## (NH4)3Si4H8Cl3 (space group P2)
r²SCAN results
average volume per atom: 12 Å³ per atom